First-principles data

crystal	system	functional	energy of mixing from In4Se3S and In4Te3S as such sheets [meV/atom]
ordered InTe0.25Se0.5S0.25	2D sheet	PBEsol	1.299
In8Te3Se3S2	sheet	PBEsol	0.328